First-principles data

## ZnNi₂O₄ spinel
LDA+U results
remark: doubtful: it includes the strain energy of another functional's geometry
energy relative to the I41/a structure: 1.12 meV/atom